GGA-PBEsol gives orthorhombic ordered Ba0.5Ca0.5Al4 [No. 65] a formation energy of -0.23 eV/atom. GGA-PBE predicts that a 2D form of ordered Hf0.5Zr0.5Se2 (in-plane ε_xx = ε_yy = +2.4%) has an ionization potential of 5.81 eV. PET-OMat-S (machine-learned potential) predicts that monoclinic ordered In0.125Ga0.75Al0.125N [No. 6] (+1% equibiaxial strain in (010), other strain components zero) has an energy relative to the unstrained cell of 2.922 meV/atom and a mean in-plane stress, positive in tension of 3.801 GPa. r2SCAN meta-GGA gives BaH2 [Fm-3m] a formation energy of -0.60 eV/atom. Experimentally, BaH2 (Pnma) has a formation enthalpy of -40.9 kcal/mol (298 K).